Simulation summary

crystal	space group	system	functional	result
ZrTa2B4	Immm, no. 71	(112) face	RPBE	RPBE molecular adsorption energy of H2O -0.72 eV
Hg2SeS	P-4m2	-	r²SCAN+rVV10	elongation ratio of the Wulff shape 1; equilibrium crystal shape (ECS) flatness 1.02; Wulff area fraction of the main facet family 43 %; average surface energy γ_avg of the Wulff particle 0.291 J m⁻²; nanoparticle formation energy (size 5 nm) -0.145 eV/atom; sphericity (Wulff construction) 0.92
BaRu4Sn6	I-42m, no. 121	(211) face	RPBE	surface energy 0.89 J m⁻²
TiNb6Mo3	P21/m, no. 11	(10-2) face	the study of adsorption in HSE06+D4 (starting from r²SCAN's structures)	ΔE_ads of H (HSE06-D4) -1.19 eV
Cu2AlBTe4	I-4, no. 82	-	HSE06 with spin-orbit coupling where it matters, at 300 K	hole density-of-states effective mass (HSE06) 0.45 m_0
Sm2Hf2O7	Fd-3m	-	HSE	formation enthalpy -3.66 eV/atom
L21 ScAu2In	-	compare: mixture	LDA against the same mixture relaxed again	E(compound) − E(competing-phase mixture) in DFT-LDA 7 meV/atom
RbNa5As2	P3m1, no. 156	-	r²SCAN+rVV10	V/N 28.0 Å^3/atom
Ruddlesden-Popper dibarium stannate	-	-	r²SCAN	formation enthalpy -2.61 eV/atom
Zr5TcZn4	P4/mmm, no. 123	-	r²SCAN	formation enthalpy -0.37 eV/atom
Fe3Pd	Fm-3m, no. 225	(110) face	r²SCAN	energy of oxygen adsorption with the regularized-restored SCAN (r²SCAN) functional -1.109 eV
Ta2VSe6	C2/m, no. 12	-	r²SCAN+rVV10	V/N 22.9 Å^3/atom
PbTeO3 (lead(II) tellurite)	P41, no. 76	-	HSE06+D3	formation enthalpy -1.10 eV/atom
La3Ga5SnO14	P321, no. 150	-	HSE	n-type Fermi surface complexity factor Nv*K* from HSE06 1; HSE06 conduction-band effective mass in the light-mass direction 0.40 m_0; effective mass m* of electrons along the axis of largest mass from the HSE06 hybrid functional 0.43 m_0; HSE06 minimum direct CB1–CB2 splitting near the CBM 1.52 eV; assured Fermi surface complexity factor for electrons from HSE06 1; assured m*_DOS,e (HSE06) 0.41 m_0
Mg7Pd2Ga2	C2/m, no. 12	(113) face	r²SCAN	surface energy 0.73 J m⁻²
Zn2InSbO6	R3, no. 146	-	HSE	theoretical band gap 3.09 eV